Simulation summary

With PBEsol ΔSCF on HSE06 geometries, we obtain for a Si atom (bonded to 4 O at 1.60 to 1.63 Å; 3.0 Å from the defect's centre; 5.7 Å into the amorphous SiO2 from the interface) at a Si dangling bond (backed by three O) (charge 0; spin moment 1 μB; 3.3 Å into the amorphous SiO2 from the interface) in a stack of SiO2/Si(001) stack (structure 4) (remark: atoms' shifts narrowly missed their lab check; one small model of the interface; the mean of any spin-split line; the frozen core made Si's shifts 12% too large in test molecules) a core-level Si 2p binding-energy shift (relative to the same atom without the defect) of -0.04 eV.
With PBEsol ΔSCF on HSE06 geometries, we obtain for a Si atom (bonded to 4 O at 1.62 to 1.63 Å; 5.5 Å into the amorphous SiO2 from the interface at the C face (000-1) of 4H-SiC) in a stack of nitrided SiO2 on the polar faces of 4H-SiC (remark: atoms' shifts narrowly missed their lab check; one small model of the interface; the frozen core made Si's shifts 12% too large in test molecules; includes this model's interface dipole) a core-level Si 2p binding-energy shift (relative to the mean line inside the 4H-SiC) of 2.56 eV, an initial-state part of the Si 2p shift (relative to the mean line inside the 4H-SiC) of 0.98 eV and a final-state (screening) part of the Si 2p shift (relative to the mean line inside the 4H-SiC) of 1.58 eV.